DFT results

crystal  system  theory  remark  result
clean amorphous InGaZnO4  N atom (bonded to 2 C and Ti, and to Ga of the surface) of intact adsorbed Ti(NMe2)4, coverage 0.86 × 10¹⁴ cm⁻²  r²SCAN+rVV10  one small patch, and a learned potential made the glass; at best metastable, as a reacted form is lower  shortest bond length N-C 1.46 Å; longest bond length N-C 1.47 Å; bond length N-Ti 2.20 Å; bond length N-Ga (to the surface) 1.97 Å; height above the adsorbate-free surface's top heavy atom -0.2 Å
clean Cu(111) surface  N atom (in C2H6N; bonded to 2 C, and to 2 Cu of the surface) of the adsorbed product of the step SiMe3(NMe2) → SiMe3* + NMe2*, coverage 1.14 × 10¹⁴ cm⁻²  r²SCAN+rVV10  the product may have lower forms  shortest bond length N-C 1.46 Å; longest bond length N-C 1.47 Å; shortest bond length N-Cu (to the surface) 2.01 Å; longest bond length N-Cu (to the surface) 2.02 Å; height above the adsorbate-free surface's top heavy atom 1.7 Å